DFT results

crystal & system & theory & minimum bond distance r$_{min}$(Al–N) [angstrom] & maximum bond distance r$_{max}$(Al–N) [angstrom] & r(Al_surf–N_ads) [angstrom] \\
\hline
pristine AlN(10$\bar{1}$0) & surface Al atom (bonded to 3 N, and to N of the adsorbate; level with the adsorbate-free surface's top heavy atom) beside intact adsorbed HNMe2, surface coverage 1.08 nm⁻² & r²SCAN+rVV10 & 1.79 & 1.89 & 1.99 \\